DFT results

Compound & Space group & System & Theory & Remark & Result \\
\hline
bare NiAl(110) & - & Br atom (in Br3Si; bonded to Si; one of 2 alike) of reacted SiBr4 (split into Br3Si (on Al and Ni) and Br (on Al and Ni)), coverage 1.08 per nm² & RPBE ΔSCF on r2SCAN+rVV10 geometries & its lab check passed, but had no case like this; other products may be lower & Br 3d5/2 XPS peak position on a Fermi-referenced binding-energy scale calibrated with one measured line 69.28 eV \\
rock-salt MgO & - & (111) film clamped to the lattice of NbN, space group R-3m, pseudocubic axes a ≤ b ≤ c, single domain at 0 K and fixed strain & PBEsol & not checked against measurements; r2SCAN+rVV10 misses the rise in permittivity seen in real (Be,Mg)O films & smallest principal component of the static permittivity tensor 12.5; median eigenvalue of the static permittivity tensor εs 13.0; largest principal component of the total (electronic + ionic) static dielectric tensor 13.0 \\
P4mm PbZr0.5Ti0.5O3(001) slab between two MoO2-terminated SrMoO3(001) electrodes held at the same potential & - & 17 cation planes thick, ending in PbO, ordered alloy, cubic perovskite SrMoO3 strained to fit the film, abrupt single-domain model, at the interface that the polarization points away from & r2SCAN+rVV10 & not checked against measurements & O(film)–Mo(electrode) contacts per unit interface area 6.3 per nm²; shortest contact distance between film O and electrode Mo atoms 1.87 Å; mean interfacial bond length between film O and electrode Mo 1.90 Å \\
bare TiN(100) & - & bis(tert-butylimido)bis(dimethylamido)molybdenum adsorbed on a full inhibitor layer of ethanol (bound by EtOH → C2H5O* + ½ H2; 6.7 per nm²), 1.78 nm² cell & r2SCAN+rVV10 & - & closest H···H contact between the adsorbed molecule and the inhibitor layer 2.30 Å; z-position of the precursor Mo relative to the top heavy atom of the undisturbed layer 4.6 Å; sum of the Bader net atomic charges over the adsorbed molecule 0.01 e \\
gaseous Mo(C2H4)(CO)4⁺ & - & doublet, cation of: tetracarbonyl(ethylene)molybdenum & ωB97X-D3(BJ) & - & zero-point vibrational energy (ZPVE) 2.369 eV \\
antipolar Pbca HfO2 (100) slab in vacuum (7 cation layers) & - & indices in the a, b, c = 10.0, 5.2, 5.0 Å setting, adsorbate-free & PBEsol on r2SCAN+rVV10 geometries & not checked against measurements & surface energy σ (mean of both faces) 2.0 J/m^2; energy above the bulk monoclinic (P21/c) polymorph 520.7 meV per cation; total energy of the corresponding bulk phase relative to the bulk m-phase (P21/c) 42.3 meV per cation; magnitude of the vacuum-level step across the film 0.17 eV \\
rutile SnO2 & - & K dopant on a Sn site (KSn) & HSE06 & - & emission FWHM at 300 K for hole capture in charge state -2 0.54 eV \\
electron-induced heterolytic cleavage SeO2Br2 → SeOBr2⁺ + O⁻ in the gas phase & - & - & B2GP-PLYP-D3(BJ)//ωB97X-D3(BJ) & not checked against measurements & thermodynamic threshold energy at 0 K 11.41 eV \\
TaC(001)/monoclinic HfO2(001)/TaC(001) & - & Hf atom (bonded to 4 O at 1.93 to 2.28 Å and 1 C at 2.38 Å; 2.5 Å into the monoclinic HfO2(001) from the electrode's outer plane) in a stack & r2SCAN & one small model of the interface & ground-state net Bader charge on the hafnium atom 2.54 e; occupancy gain of the atom carrying the core hole (states within about ±1 eV of EF) 0.71 \\
(10-14)[1-210] symmetric tilt grain boundary in AlB2-type TiB2 & - & - & PBEsol & not checked against measurements & work of separation, W_sep 5.67 J/m^2 \\
unsupported (110) nanosheet comprising 6 cationic layers of t-ZrO2 (P42/nmc) & - & indexed in a 3.6 × 3.6 × 5.2 Å basis, double-sided replacement of oxygen with NH, 2 per side per 26 Å² cell & r2SCAN+rVV10 & not checked against measurements; it may have no barrier to the lower form; only metastable & average net cation charge from Bader analysis in cation layer 1 from the surface, mean of both surfaces 2.53 e; average net cation charge from Bader analysis in cation layer 2 from the surface, mean of both surfaces 2.66 e; average net cation charge from Bader analysis in cation layer 3 from the surface, mean of both surfaces 2.68 e \\
amorphous InGaZnO4 quenched at 270 K/ps & - & O atom (neighbours Zn at 1.89 Å (which has 4 O), Zn at 1.94 Å (4 O), Zn at 2.12 Å (5 O), In at 2.14 Å (5 O)), melt-quench model no. 4, without defects & r2SCAN ΔSCF & not checked against measurements; a learned potential made the glass & EB(O 1s) − ⟨EB(O 1s, defect-free film)⟩ -0.37 eV \\
4H-SiC & - & Co dopant on a Si site (CoSi), 4H polytype, charge 0, spin 1/2, on the hexagonal site of Si, about Cs symmetry, nucleus: Si with 4 C at 1.88 to 1.90 Å, 3.06 Å from the atom with the most spin, mean of 4 alike & r2SCAN on HSE06 geometries & may be spin-contaminated; the isotropic part lacks core polarization & A_iso(²⁹Si) -6.80 MHz; A_dip(²⁹Si) (A∥ = A_iso + 2A_dip) -0.51 MHz \\
wurtzite AlN & - & Ge dopant on an Al site (GeAl), N↑ − N↓ equivalent to 1 μB at q = 0 and 0 μB at q = -1 & DD-r2SCAN & one charge is never the lowest (negative U); one vibration describes it poorly; such barriers missed their lab check, and real ones can be far lower & Eb,n (classical, CC diagram, q = 0 before capture) 0.01 eV; Marcus barrier for electron capture in charge state 0 0.00 eV; hole capture barrier from Marcus theory (initial charge state -1) 1.54 eV \\
polar o-HfO2 with 6.25% of the cations replaced by Sc and 1.56% of the O sites left vacant as compensation & - & (111) film, equibiaxial strain -2%, one SQS realization, cell contents Hf30Sc2O63 & r2SCAN+rVV10 & - & crystallographic density 10.339 g/cm^3; effective frequency of the polar phonons 325 1/cm \\
alpha-Al2O3 & #167 & diffusion of the Be_Al-V_Al complex, path: the lowest for long-range travel within one plane, charge -4 & PBEsol & the pair may not be bound; not checked against measurements & activation barrier for hopping 2.04 eV \\
Rh(Me-amd)(CO)2 adsorbed on Al/Rh-terminated RhAl(110) & - & Me-amd: N,N'-dimethylacetamidinate & detailed balance with unit sticking on optB88-vdW//rev-vdW-DF2 & the same calculation in rev-vdW-DF2 missed its lab check on binding energies & log10(k_des/s⁻¹) at 200 °C -11.8; log10(k_des/s⁻¹) at 300 °C -6.2; log10(k_des/s⁻¹) at 400 °C -2.4 \\
NiSi(010) (clean surface, Pnma indexing, b = shortest axis) & - & surface Ni atom (bonded to 6 Si, and to Ti of the adsorbate; 1.2 Å below the adsorbate-free surface's top heavy atom; one of 2 alike) beside reacted TiCl4 (split into Cl3Ti (on Ni and Si) and Cl (on Si)), coverage 0.89 × 10¹⁴ cm⁻² & RPBE ΔSCF on r2SCAN+rVV10 geometries & its lab check passed, but had no case like this; the thin slab distorts; the surface is metastable, as it has a lower form; its calibration, in a metal, may not carry over; other products may be lower & Ni 2p3/2 XPS peak position on a Fermi-referenced binding-energy scale calibrated with one measured line 853.19 eV \\
Al2O3 layer on the 4H-SiC(0001) surface & - & model's only O atom bonded to three Al and one Si in the amorphous Al2O3 in a stack & PBEsol on HSE06 geometries & atoms' shifts narrowly missed their lab check; one small model of the interface & initial-state O 1s binding energy minus the mean value inside amorphous Al2O3 0.25 eV \\
aqueous acid attack by H3O⁺ on cluster-modeled SiCN (Si(CH3)(NH2)2-NHSiH3) with hydrolytic Si-N bond rupture & - & explicit solvation by 3 further H2O, 1 mol dm⁻³ etchant, by an associative mechanism & PBE0-D3(BJ)/SMD//B3LYP-D4 & this method missed its lab check; the change with temperature is unreliable; probably overstates the barrier, as another protonated group would leave first; ωB97M-V's Si-N barriers are far below those from measured etch rates & lg(k/s⁻¹) per bond from Eyring theory at 80 °C and c(etchant) = 1 mol/L 3.3; lg(k/s⁻¹) per bond from Eyring theory at 160 °C and c(etchant) = 1 mol/L 4.9 \\
rutile GeO2 & #136 & O vacancy, +2 charge state, 1 × 10²⁰ defects per cm³, excluding scattering by free carriers, isotropic average & HSE06 (partly with r2SCAN force constants) + T-matrix and Boltzmann transport & the same calculation in r2SCAN missed its lab check on dopants that give free carriers; the defect's scattering is probably a little low; a lower structure may have been missed; this charge state may not be the stable one & LTC at 300 K with a 20 nm boundary MFP 13.1 W/m-K; LTC at 300 K with a 100 nm boundary MFP 22.0 W/m-K; LTC at 300 K with a 1000 nm boundary MFP 32.8 W/m-K \\
appearance of H⁺ from gaseous YHCl2 under electron impact (co-products: YCl2 + 2 e⁻) & - & - & PBE0-D3(BJ)//ωB97X-D3(BJ) & not checked against measurements & thermodynamic threshold energy at 0 K 16.50 eV \\
Ru2Al3 & #139 & F interstitial migration, fastest direction, in the (001) plane, at 1 bar F2, assuming a dilute solution and no compound formation & PBEsol + harmonic transition-state theory on rescaled r2SCAN geometries and vibrations & not checked against measurements; the barrier differs much at the rougher settings that chose the path & log10 permeability in atoms/(m·s) at 400 °C 14.8; log10 permeability in atoms/(m·s) at 800 °C 16.0 \\
Cu2O(100) with bridging OH at an areal density of 5.6/nm², standing in for copper's native oxide & - & reaction O-H* + Ru(EtCp)(dmpd) → O-Ru(EtCp)* + Hdmpd (Ru(EtCp)(dmpd) = (2,4-dimethylpentadienyl)(ethylcyclopentadienyl)ruthenium), surface cell area 1.43 nm² & r2SCAN+rVV10 & this method missed its lab check on barriers; the saddle may be that of another motion & ΔETS (vs. separated reactants) 0.00 eV \\
rutile TiO2 with 1 Hf for Ti in 8 formula units & - & (001) film at +2% biaxial strain, space group C2, the ideal rutile cell's axes a ≤ b & LDA & not checked against measurements; functionals disagree on how polar it is; undoped rutile TiO2 comes out much too soft; includes local shifts around the defects & average Ti polar off-centering along a 0.015 Å; average polar displacement of Ti along b 0.015 Å; average Ti polar off-centering along c 0.000 Å \\
elementary step cyclo[C(CH(CH3)2)CH(O)CHC(CH3)CHCH]* -> cyclo[C(CH(CH3)2)CH(O)CHC(CH2)CHCH]* + H* on the Ru(0001) surface & - & - & harmonic transition-state theory on r2SCAN+rVV10//rev-vdW-DF2 & the same calculation in rev-vdW-DF2 missed its lab check on barriers & base-10 logarithm of the forward reaction rate constant in s⁻¹ at 200 °C 12.0; base-10 logarithm of the forward reaction rate constant in s⁻¹ at 300 °C 12.2; base-10 logarithm of the forward reaction rate constant in s⁻¹ at 400 °C 12.4; log10 of the reverse rate constant in s⁻¹ at 300 °C, per site at unit coverages 5.7 \\
gaseous WMe4⁺ & - & cation of: tetramethyltungsten & ωB97M-V//ωB97X-D3(BJ) & - & ground state multiplicity M 2 \\
ordered Hf0.5Zr0.5O2 & #65 & Ga dopant on a Zr site (GaZr) & HSE06 & - & shortest Ga–O bond length, q = +3 1.81 Å; off-center distance of the Ga dopant, charge state +3 1.34 Å \\
anatase-phase TiO2 with 1 Ti replaced by P and 1 O replaced by N in a cell of 8 formula units & - & lowest-energy config. found, stress = 0, SG P1, ideal anatase axes, a ≤ b, single domain, const. strain, T = 0 K & PBEsol & the same calculation in r2SCAN+rVV10 missed its lab check; the cell is polar, so this may be a frozen ferroelectric's response & orientationally averaged static dielectric constant 42.3; static relative permittivity along the a axis 51.6; b-axis static dielectric constant 52.5; static relative permittivity along the c axis 22.7 \\
Zr-doped layered hexagonal GaN with charge-compensating cation vacancies (Zr on 18.8%, vacancies on 6.25% of cation sites), layers held flat & - & 0 GPa, Ga36Zr9N48 quasirandom supercell, single configuration & r2SCAN+rVV10 & - & V per cation 23.36 Å3; axial ratio 1.403 \\
gaseous Ta(iPr)Cl4⁻ & - & doublet, anion of: tetrachloro(isopropyl)tantalum & ωB97X-D3(BJ) & - & lowest Hirshfeld spin population among the chlorine atoms 0.00; highest Cl Hirshfeld spin population 0.07 \\
gas-phase protolysis Ti(N(CH3)2)4 + NH3 → Ti(N(CH3)2)3(NH2) + HN(CH3)2 & - & - & PW6B95-D3(BJ)//ωB97X-D3(BJ) & the same calculation in ωB97M-V missed its lab check on transition metals' reaction enthalpies & ΔH of reaction at 298 K 13.2 kJ mol⁻¹ \\